First-principles data

Crystal; Space group; Functional; E_form [eV per atom]
AlMo2N5; P-3; r2SCAN; -0.68